Computed values

| compound | system | theory | remark | result |
|---|---|---|---|---|
| a-Al2O3/a-In3GaZn2O8 stack | Ga atom (bonded to 4 O at 1.81 to 1.86 Å; 3.4 Å from the defect's centre; 0.2 Å into the amorphous In3GaZn2O8 from the interface) at an O vacancy with added NH (charge +6; 0.6 Å into the amorphous In3GaZn2O8 from the interface) in a stack | r2SCAN ΔSCF on HSE06 geometries | atoms' shifts narrowly missed their lab check; one small model of the interface; includes a wider rearrangement of the stack; an unsure alignment; atoms move off their sites; the passivant doesn't stay bonded at the defect | core-level Ga 2p binding-energy shift (relative to the same atom without the defect) 0.67 eV |
| bare Ir(111) | band of the skeletal bend at C bonded to Co, Ir and O (mixed with the skeletal bend at Co bonded to six C and three Ir; skeletal bend at Ir bonded to C, Co and 9 Ir; the 2nd highest in wavenumber of 3 such; one mode per cell) at the reacting site after the step CoCp(CO)2 → Co(C5H5)(CO)* + CO*, 1.0 nm² cell | r2SCAN+rVV10 | not checked against measurements; the product may have lower forms | infrared intensity (per cell, field normal to the surface) 0.0 km/mol |
| gas-phase dissociative electron attachment e⁻ + Hf(NMe2)3(NSi2H6) → Hf(NMe2)3⁻ + NSi2H6 | - | PBE0-D3(BJ)//ωB97X-D3(BJ) | not checked against measurements | thermochemical threshold energy at 0 K 4.90 eV |
| amorphous porous organosilicate (SiCOH) with a 2:3 molar ratio of methyl groups to silicon (Si27C18O45H54 structural model) | reaction Si-O + CH3OH → Si-OCH3 + H-O of one molecule with one Si-O bond, cleavage of one 1.63 Å bond chosen for a low-lying product, between an attacked Si bonded to 3 O and 1 C and a leaving O bridging 2 Si at an angle of 138° | PBE0-D3(BJ) on r2SCAN+rVV10 geometries | barely checked against measurements; the glass is a bond-switching model; probably about 0.2 eV too low, to judge by coupled cluster on molecules; the highest of 2 saddles; a higher saddle may lie on the way | transition-state energy (relative to the free gas and the empty glass) 1.20 eV; activation barrier (from the molecule's lowest state beside the bond) 1.60 eV |